First-principles data

MoBr4(g) + 4/3 NH3(g) → Mo(s) + 2/3 N2(g) + 4 HBr(g) by ωB97M-V with measured sublimation enthalpies (remark: this method missed its lab check) => enthalpy change of the reaction at 298 K 0.45 eV
reaction Ru(acac)3(g) + 24 O3(g) → Ru(s) + 15 CO2(g) + 21/2 H2(g) + 24 O2(g), acac: acetylacetonate by ωB97M(2) with measured sublimation enthalpies (remark: the same calculation in ωB97M-V missed its lab check) => enthalpy change of the reaction at 298 K -93.52 eV